crystal  symmetry  functional  remark  excess enthalpy over a mechanical mixture of R-3 CdTiO3 and R-3 CdSnO3 [meV per atom]
rhombohedral Cd2 O6 Sn1 Ti1  R3  AM05  doubtful: it includes the strain energy of another functional's geometry  27.31